DFT results

With r2SCAN+rVV10, we obtain for Y2IrSi (Amm2) an E_f of -1.0 eV per atom.
With PBEsol, we obtain for Cs3K2AgSb2 (R-3m, rhombohedral) a computed smallest direct gap of 1.456 eV.
With HSE06, we obtain for diarsenic trioxide (As2O3) (P31c, trigonal) a computed smallest direct gap of 4.066 eV. In experiments on As2O3 (monoclinic, P21/c), the band gap is 4.0 eV.
With HISS+SOC, we obtain for K2NaInI4 (P2/m, monoclinic) a computed smallest direct gap of 3.669 eV.
With LDA+SOC, we obtain for BaAg2Ge2 (I4/mmm, tetragonal) a density of states N(E) averaged over approximately E_F ± 0.2 eV of 0.365 states/eV per atom.
Calculations on LuWO4 (P2/c) (+1.6% biaxial strain in the (010) plane) with r2SCAN yield a longest Lu–X distance (X = first-shell neighbor) of 2.297 Å and an ε_⊥ (normal to the (010) plane) of -1.908 %.
With r2SCAN+SOC, we obtain for Ga3SeS (P2/m, monoclinic) an E_f of -0.3 eV per atom.
Calculations on Ti4InMgC2 (P-6m2, hexagonal) with PBEsol yield an E_f of -0.6 eV per atom.
Calculations on PdCu (R-3m, rhombohedral) (in the unit cell of PdAg) with OFR2 yield a density of states N(E) averaged over approximately E_F ± 0.2 eV of 0.564 states/eV per atom and an avg. Fermi velocity v_F of 5.664 10⁵ m/s.
With r2SCAN, we obtain for Mg2SeTe (R3m, rhombohedral) a computed smallest direct gap of 2.365 eV.
With HSEsol, we obtain for Li2CuAs (P63/mmc, hexagonal) a density of states N(E) averaged over approximately E_F ± 0.2 eV of 0.055 states/eV per atom.
With WC, we obtain for chromium diphosphide (CrP2) (P-6m2, hexagonal) a lowest Γ-point phonon frequency excluding acoustic modes (imaginary reported as negative) of 299.9 cm-1.
With PET-MAD-S 1.6+D3(BJ) (machine-learned potential), we obtain for HfTiS4 (P-3m1, trigonal) (biaxially strained by +2.4% in the (0001) plane) a strain energy E_s of 12.10 meV atom⁻¹ and a half-trace of the in-plane stress tensor (compression negative) of 3.772 GPa.
Calculations on BeZn3Te4 (I-42m, tetragonal) with SG4 yield a computed VBM–CBM gap of 1.8 eV.
With HSE06, we obtain for In3GaP2As2 (P3m1, trigonal) (remark: doubtful: it includes the strain energy of another functional's geometry) an E_f of -0.4 eV per atom.
With HSE06, we obtain for In2Ga3Sb5 (I-4m2, tetragonal) a computed VBM–CBM gap of 0.4 eV. As measured, Ga0.6In0.4Sb (alloy, F-43m) has a band gap of 0.4 eV (polycrystal, 300 K, electrical and optical).
With r2SCAN, we obtain for YAu4In (Cmmm, orthorhombic) a density of states N(E) averaged over approximately E_F ± 0.2 eV of 0.330 states/eV per atom, a ħω_p (directional average) of 4.997 eV and an orientation-averaged ρλ product of 15.41 10⁻¹⁶ Ω m².
With r2SCAN, we obtain for YCo2P2 (I4/mmm) (-2.4% biaxial strain in the (100) plane) (remark: without LO-TO splitting) a highest Γ-point phonon frequency of 430 cm-1.
Calculations on Ti2Sn (P63/mmc, hexagonal) (at 8 gigapascals) with vdW-DF3-opt2 (remark: doubtful: the average over energy may be far from the value at the Fermi level itself, and can even change the other way) yield a density of states N(E) averaged over approximately E_F ± 0.2 eV of 0.548 states/eV per atom.
With PBEsol, we obtain for KLiMgTe2 (I-4m2, tetragonal) a stiffness matrix element C13 of 9.74 GPa, a stiffness matrix element C33 of 36.22 GPa, a stiffness matrix element C44 of 3.08 GPa and a Poisson's ratio ν_H in the Hill approximation of 0.326.
Calculations on FePt2Ni (P4/mmm) with LAK (remark: doubtful: it includes the strain energy of another functional's geometry) yield an E_f of -0.4 eV per atom.
With GW (G₀W₀@r2SCAN), we obtain for K4H2ClBr (P2/m, monoclinic) (at 2 gigapascals) a computed VBM–CBM gap of 6.8 eV.
With optB88-vdW, we obtain for Al7P2As3Sb2 (R3m, rhombohedral) a computed smallest direct gap of 0.658 eV.
Calculations on KLaSe2 (P63/mmc) with PBEsol yield an effective mass of electrons of 0.66 m0.
With PBEsol, we obtain for lithium niobate-type zinc metagermanate (+1% strain applied along the [11-20] axis) (remark: without LO-TO splitting) a highest Γ-point phonon frequency of 709 cm-1.
Calculations on Mg2ZnSe2Te (I-4m2, tetragonal) with HSE06 yield a V/N of 27 Å³ per atom.
With r2SCAN, we obtain for YAgSSe (Cmm2, orthorhombic) a V/N of 23 Å³ per atom.
With PBEsol, we obtain for alpha-cadmium diphosphide (biaxially strained by -1.2% in the (001) plane) a strain energy E_s of 2.132 meV atom⁻¹ and a half-trace of the in-plane stress tensor (compression negative) of -1.258 GPa.
With r2SCAN, we obtain for BaSrZn4In2Ga2 (Amm2, orthorhombic) (remark: doubtful) a density of states N(E) averaged over approximately E_F ± 0.2 eV of 0.355 states/eV per atom.
With r2SCAN, we obtain for Li2YO6I (R-3, rhombohedral) (at 12 gigapascals) a (V − V_0)/V_0 of -8.337 %.
With TPSS, we obtain for TiNbV2N4 (P3m1, trigonal) an E_f of -1.1 eV per atom.
Calculations on LiCuGa2Se4 (I-4) with HSE06 yield an E_f of -0.8 eV per atom.